First-principles data

crystal, space group, theory, volume [Å³ per atom]
hexagonal Zr₂MnNi₃, P6₃/mmc, DFT-PBE, 14.4